formula  symmetry  functional  remark  E_mix (ref. RuFe₃C₄ and OsFe₃C₄, both R3) [meV per atom]
C8 Fe6 Os1 Ru1  R3  vdW-DF-cx  doubtful: it includes the strain energy of another functional's geometry  -0.295